Computed values

a Si dangling bond (backed by two Si and one O) near the interface of HfO2 on Si(001), 0.6 Å into the Si from interface 2, the lower (001) face of Si against HfO2, total charge 0, reaction: among the atoms of Si• + HF, a step that breaks Hf-F and O-Hf and forms Si-F; r2SCAN (remark: one path at one site in one model; a more direct path may be much lower; not checked against measurements); energy of the transition state with respect to the neutral dangling bond plus free HF: -0.13 eV